Simulation summary

## Cs2Pb2Br5F in Amm2
r2SCAN+rVV10 results
volume: 35.8 Å³/atom

## CsTl2ZnCl5 in I4/mcm
r2SCAN+rVV10 results
volume: 28.9 Å³/atom